Simulation summary

With DFT-r2SCAN, we obtain for 3C-SiC(110) contacted by Cr3Ge an interface energy of 2.88 J/m^2. With r2SCAN+rVV10, we obtain for R-3c Zr3O(11-23) on Pnma NiSi(111) an interfacial work of separation of 4.60 J/m^2, a minimum atom–atom distance between film and substrate of 1.95 Å and a work function difference (Zr3O minus NiSi) of -0.62 eV. Calculations on InAs/Cd0.25Mg0.75Se on GaSb(110) with HSE06 + spin-orbit coupling (remark: this method failed a lab check: barrier for electrons) yield a CBM of Cd0.25Mg0.75Se relative to InAs of 0.916 eV. Calculations on In(101)/B-type pentoxide-type Nb2O5(110) with r2SCAN+rVV10 with HSE06 band edges yield an n-type Schottky barrier of 0.64 eV. With DFT-r2SCAN, we obtain for Hf2Si on Si(001), with segregated Al an interface energy of 1.07 J/m^2. With r2SCAN+rVV10 with HSE06 band edges, we obtain for the orthorhombic GeSe(001)/cubic SrN2O6(110) interface a VBM of GeSe relative to SrN2O6 of 3.75 eV and a CBM of GeSe relative to SrN2O6 of -0.70 eV. Calculations on Ag(111)/spinel-type ZnAl2O4(001) with r2SCAN+rVV10 (remark: this method failed a lab check: a work of adhesion's change between two substrates) yield an interfacial work of separation of 0.71 J/m^2, a W_adh (upper limit 2 × metal surface energy) of 0.71 J/m^2 and a θc of 115 deg. With r2SCAN with HSE06 band edges, we obtain for Ge(110) contacted by Ca2In (remark: this method failed its lab check) an n-type Schottky barrier of 0.49 eV and a p-type Schottky barrier of 0.16 eV. With DFT-r2SCAN, we obtain for H interstitial at the NiSi/Si interface with NiSi(100) ∥ Si(111) (incorporated dose: 1.3x10^14 at/cm2) (remark: the contact is strongly strained; an idealized interface; this method failed its lab check) a ΔE (main interface site → interstitial site in Si interior) of 1.26 eV, a ΔE (main interface site → interfacial interstitial site) of 0.00 eV, a substitutional impurity energy in the second atomic plane of silicon, referenced to the principal interface site of -0.07 eV and an E_rel of an interstitial in the NiSi interior vs. the main interface site of 0.54 eV. With r2SCAN+rVV10 with HSE06 band edges, we obtain for the monoclinic BiVO4(010)/spinel MgSc2S4(100) interface a VBM of BiVO4 relative to MgSc2S4 of -1.38 eV and a CBM of BiVO4 relative to MgSc2S4 of -0.85 eV. With HSE06 + spin-orbit coupling, we obtain for In0.875Ga0.125As/InAs0.6875P0.3125 on a (001) InAs substrate a CBM of InAs0.6875P0.3125 relative to In0.875Ga0.125As of 0.147 eV, a VBM of In0.875Ga0.125As relative to InAs0.6875P0.3125 of 0.108 eV, a calculated bandgap of In0.875Ga0.125As of 0.256 eV and a calculated bandgap of InAs0.6875P0.3125 of 0.511 eV. With r2SCAN+rVV10, we obtain for Pnma YScO3(100) on Fm-3m Pd(110) (remark: an idealized interface; this method failed its lab check) a relaxed-ion A/C of the interface of 0.7 m²/F and an interface contribution to EOT (relaxed ions) of 0.3 Å.